formula; space group; system; functional; remark; result
β-Si3N4; -; P_Si-H_i, charge -1, spin 1/2, about C1 symmetry, nucleus: N with 2 Si at 1.65 to 1.66 Å, 2.51 Å from the atom with the most spin; DD-PBE0 on HSE06 geometries; this charge is never the stable one; "a_iso(¹⁴N) 29.6 MHz; axial part b of the ¹⁴N hyperfine interaction (A∥ = a_iso + 2b) 4.36 MHz; CQ(¹⁴N) -1.24 MHz; net spin within the atom's Voronoi cell 0.096 electrons"
wurtzite AlN; -; V_N-H_i, charge +1, spin 1/2, about C1 symmetry, nucleus: N with 4 Al at 1.85 to 1.90 Å, 1.85 Å from the atom with the most spin, mean of 2 alike; DD-PBE0 on HSE06 geometries; this charge is never the stable one; "a_iso(¹⁴N) 14.3 MHz; axial part b of the ¹⁴N hyperfine interaction (A∥ = a_iso + 2b) 1.94 MHz; net spin within the atom's Voronoi cell 0.042 electrons"
wurtzite GaN; -; point defect Co_Ga, charge -1, spin 3/2, about C3v symmetry, nucleus: N with 4 Ga at 1.93 to 1.96 Å, 4.92 Å from the atom with the most spin, mean of 6 alike; r2SCAN on HSE06 geometries; in a test radical the isotropic part was over 25% off the all-electron value; "a_iso(¹⁴N) 0.75 MHz; axial part b of the ¹⁴N hyperfine interaction (A∥ = a_iso + 2b) 0.12 MHz"
monoclinic HfO2; -; N_O-V_O, charge 0, spin 1/2, on the O site with 4 Hf at a mean 2.20 Å and the O site with 3 Hf at a mean 2.08 Å, about C1 symmetry, nucleus: N with 4 Hf at 2.08 to 2.20 Å, part of the defect, 4.38 Å from the atom with the most spin; DD-PBE0 on HSE06 geometries; -; "a_iso(¹⁴N) 3.63 MHz; axial part b of the ¹⁴N hyperfine interaction (A∥ = a_iso + 2b) 1.83 MHz; net spin within the atom's Voronoi cell 0.060 electrons"
Si2N2O; Cmc21; vacancy of O next to a vacancy of O, charge +1, spin 1/2, about Cs symmetry, nucleus: N with 3 Si at 1.70 to 1.75 Å, 1.7 Å from the atom with the most spin, mean of 2 alike; PBEsol on HSE06 geometries; this charge is never the stable one; "a_iso(¹⁴N) 16.4 MHz; axial part b of the ¹⁴N hyperfine interaction (A∥ = a_iso + 2b) 2.81 MHz; CQ(¹⁴N) -2.05 MHz; net spin within the atom's Voronoi cell 0.058 electrons"
HfZrO4; #7; point defect N_i, polar orthorhombic phase, Hf and Zr in alternate (001) planes, charge 0, spin 1/2, about C1 symmetry, nucleus: N with 1 O at 1.34 Å, 1 Hf at 2.11 Å and 2 Zr at 2.12 to 2.89 Å, part of the defect and with the most spin; r2SCAN on HSE06 geometries; in a test radical the isotropic part was over 25% off the all-electron value; "a_iso(¹⁴N) 46.3 MHz; axial part b of the ¹⁴N hyperfine interaction (A∥ = a_iso + 2b) 37.6 MHz"
hexagonal BN; -; point defect V_B, at the measured lattice, charge -1, spin 1, about D3h symmetry, nucleus: N with 3 B at 1.44 to 1.47 Å, 2.45 Å from the atom with the most spin, mean of 6 alike; r2SCAN on HSE06 geometries; in a test radical the isotropic part was over 25% off the all-electron value; "a_iso(¹⁴N) 5.63 MHz; axial part b of the ¹⁴N hyperfine interaction (A∥ = a_iso + 2b) 0.96 MHz"